Calculated properties

## zinc-blende silicon carbide, complex of carbon on the silicon site and carbon on the silicon site, minimum-energy configuration at every charge state
r²SCAN results
remark: not checked against measurements
minimum principal component of the elastic dipole tensor, charge state +1, Fermi level at the valence band maximum (positive for expansion): -28.1 eV
median eigenvalue of Pij for q = +1 and EF = Ev (positive = lattice expansion): -27.2 eV
highest principal component of the elastic dipole tensor, P_max (charge state +1, Fermi level at the valence band maximum, positive for expansion of the host): -10.2 eV

## alpha-Al2O3 (space group R-3c), In on Al's site, in its lowest form at each charge
DD-r2SCAN results
remark: the supercell may bias an open shell's anisotropy; not checked against measurements
minimum principal component of the elastic dipole tensor, charge state +1, Fermi level at the valence band maximum (positive for expansion): 16.3 eV
median eigenvalue of Pij for q = +1 and EF = Ev (positive = lattice expansion): 19.4 eV
highest principal component of the elastic dipole tensor, P_max (charge state +1, Fermi level at the valence band maximum, positive for expansion of the host): 22.6 eV